We ran r2SCAN+rVV10 on the band of the torsion of OH bonded to Si (one mode per cell) at the reacting site after the step Mg-O-H* + Hf(NMe2)4 → Mg-O-Hf(NMe2)3* + HNMe2 (earlier: MgCp2 binds at O-H and loses Cp as CpH, then H2O replaces the grafted group's Cp with OH, releasing CpH) on α-cristobalite SiO2(101) with a single-silanol density of 4.9 nm⁻² (1.6 nm² cell) (remark: such values missed their lab check in r2SCAN+rVV10; the product may have lower forms) and found that its vibrational frequency in the harmonic approximation is 961 1/cm.

We ran rev-vdW-DF2 on the band of the rock of CH3 bonded to N (the highest in wavenumber of 3 such; one mode per cell) at the reacting site before the step SiMe3* → SiMe2* + Me* (earlier: SiMe3(NMe2) dissociates at its bond to NMe2) on clean Al(111) (1.1 nm² cell) (remark: such values missed their lab check in r2SCAN+rVV10) and found that its vibrational frequency in the harmonic approximation is 1189 1/cm.